First-principles data

Calculations on Lu2Au2Al in P4/mbm with DFT (r2SCAN) yield a magnetic moment of 0.00 μB per atom.

With HSE06+D3, we obtain for BiCdO2Cl in I4mm a magnetic moment of 0.00 μB per atom.

With DFT (r2SCAN), we obtain for B-holmium sesquioxide (remark: 4f moments left out) a magnetic moment of 0.00 μB per atom.

Calculations on NiZr3Te6 in P-1 with DFT (r2SCAN) yield a magnetic moment of 0.00 μB per atom.

Calculations on HgTe (mercury(II) telluride) in P4/mcc with DFT (r2SCAN) yield a magnetic moment of 0.00 μB per atom.

With DFT (r2SCAN), we obtain for NaPt$_4$Si$_4$ in I422 a magnetic moment of 0.00 μB per atom.

Calculations on CaPtPb in P$\bar{6}$2m with DFT (r2SCAN) yield a magnetic moment of 0.00 μB per atom.

With r2SCAN+rVV10, we obtain for Rb$_2$MgSiS$_4$ in I$\bar{4}$ a magnetic moment of 0.00 μB per atom.

Calculations on double perovskite CaMnTi$_2$O$_6$ in P4$_2$mc with r2SCAN+U yield a magnetic moment of 0.00 μB per atom.

Calculations on Sr$_2$H$_3$ in P6$_3$/mmc with DFT (r2SCAN) yield a magnetic moment of 0.00 μB per atom.

Calculations on HgH$_2$ (mercuric hydride) in Cmc2$_1$ with r2SCAN+D4 yield a magnetic moment of 0.00 μB per atom.

Calculations on Cr$_2$CClF in P2/m with r2SCAN+rVV10 yield a magnetic moment of 0.00 μB per atom.

Calculations on LaOsC$_2$ in Amm2 with DFT (PBE) yield a magnetic moment of 0.00 μB per atom.

With DFT (PBE), we obtain for OsSi2 in Fm-3m a magnetic moment of 0.00 μB per atom.

Calculations on Na2NiCoO4 in P2/c with DFT (r2SCAN) yield a magnetic moment of 0.00 μB per atom.

Calculations on LuB$_{12}$ (lutetium dodecaboride) in Fm$\bar{3}$m with DFT (PBE) yield a magnetic moment of 0.00 μB per atom.

With DFT (PBE), we obtain for Li$_{14}$Al$_2$Si$_3$ in R$\bar{3}$m a magnetic moment of 0.00 μB per atom.

Calculations on Rb2LuInBr6 in P1 with r2SCAN+rVV10 yield a magnetic moment of 0.00 μB per atom.

Calculations on Cs$_6$Te$_2$S in Immm with DFT (PBE) yield a magnetic moment of 0.00 μB per atom.

With DFT (r2SCAN), we obtain for Rb2KOsO4 in I4/mmm a magnetic moment of 0.00 μB per atom.

With hybrid DFT (HSE06), we obtain for NiTcO3 in R3c a magnetic moment of 0.00 μB per atom.

Calculations on Ta$_3$C$_2$ in Cmcm with DFT (r2SCAN) yield a magnetic moment of 0.00 μB per atom.

Calculations on LiSiBO4 in I-4 with DFT (PBE) yield a magnetic moment of 0.00 μB per atom.

With r2SCAN+D4, we obtain for B$_2$H$_2$S$_3$ in P$\bar{1}$ a magnetic moment of 0.00 μB per atom.

With HSE06+D3, we obtain for Pt$_2$IBr$_7$ in P1 a magnetic moment of 0.00 μB per atom.

Calculations on PbFCl-type strontium bromide fluoride with HSEsol yield a magnetic moment of 0.00 μB per atom.

With r2SCAN+rVV10, we obtain for BiPd$_3$O$_6$ in Cmmm a magnetic moment of 0.00 μB per atom.

With r2SCAN+U, we obtain for Ca2CoMnO5 in Ima2 a magnetic moment of 0.00 μB per atom.

With DFT (r2SCAN), we obtain for LiZrP in Pnma a magnetic moment of 0.00 μB per atom.

Calculations on Ca$_3$(CN$_2$)Te$_2$ in C2/m with DFT (r2SCAN) yield a magnetic moment of 0.00 μB per atom.

Calculations on V2BC in Cmcm with DFT (r2SCAN) yield a magnetic moment of 0.00 μB per atom.

Calculations on vacancy-ordered double perovskite cesium hexabromozirconate in Fm$\bar{3}$m with DFT (r2SCAN) yield a magnetic moment of 0.00 μB per atom.